compound & space group & system & method & remark & result \\
\hline
hexagonal CePt$_2$Zn$_3$ & P6/mmm, hexagonal & - & PBEsol & - & spin polarisation of the electronic states near the Fermi level 50.17 %; max. atomic spin moment m$_s$ 0.466 μ_B \\
monoclinic MoPt$_2$Se$_4$Te$_2$ & Cm, monoclinic & - & rev-vdW-DF2 & - & spin polarisation of the electronic states near the Fermi level -7.59 %; max. atomic spin moment m$_s$ 0.613 μ_B \\
rhombohedral CoNiCl$_6$ & R$\bar{3}$m, rhombohedral & - & LDA & - & spin polarisation of the electronic states near the Fermi level 28.81 %; max. atomic spin moment m$_s$ 0.722 μ_B \\
HFeOSe & Pm & -2% biaxial strain in the (010) plane & PBEsol & doubtful & spin polarisation of the electronic states near the Fermi level -18.75 % \\